Computed values

HSE06 gives Ge on Ga's site near the interface of Al2O3 on GaN(0001) (3.5 Å into the GaN from interface 1, the Ga face, (0001), of GaN against Al2O3) (remark: one site in one model; shallow levels aren't counted) a stable charge across the gap of GaN of 1 e.